First-principles data

pair of neutral W and Os atoms in vacuum, spin-polarized (unrestricted), lowest state found; scalar-relativistic r2SCAN; expectation value of S² (0.45 Å apart): 2.01; expectation value of S² (0.5 Å apart): 0.00; expectation value of S² (0.6 Å apart): 2.07; expectation value of S² (0.7 Å apart): 6.00; expectation value of S² (0.8 Å apart): 6.00; expectation value of S² (0.9 Å apart): 2.48
pair of neutral Mo and Ru atoms in vacuum, spin-polarized (unrestricted), lowest state found; scalar-relativistic r2SCAN; expectation value of S² (0.3 Å apart): 2.01; expectation value of S² (0.35 Å apart): 2.01; expectation value of S² (0.4 Å apart): 2.33; expectation value of S² (0.45 Å apart): 1.00; expectation value of S² (0.5 Å apart): 1.29; expectation value of S² (0.6 Å apart): 6.00
pair of neutral Cr and Pb atoms in vacuum, spin-polarized (unrestricted), lowest state found; scalar-relativistic r2SCAN; expectation value of S² (1.3 Å apart): 6.45; expectation value of S² (1.4 Å apart): 6.32; expectation value of S² (1.5 Å apart): 6.66; expectation value of S² (1.6 Å apart): 6.64; expectation value of S² (1.8 Å apart): 6.77; expectation value of S² (2 Å apart): 7.02
an isolated pair of neutral Sc and Rh atoms, lowest electronic state found, spin-unrestricted; scalar-relativistic r2SCAN; expectation value of S² (0.25 Å apart): 0.00; expectation value of S² (0.3 Å apart): 0.00; expectation value of S² (0.35 Å apart): 0.00; expectation value of S² (0.4 Å apart): 2.01; expectation value of S² (0.45 Å apart): 1.01; expectation value of S² (0.5 Å apart): 1.01